First-principles data

* YAG (Y3Al5O12) in Ia-3d, interstitial Ni: r2SCAN with HSE06 band edges (remark: a lower state may be missing; a further charge may be stable) lower limit of the stable charge states 0.00 e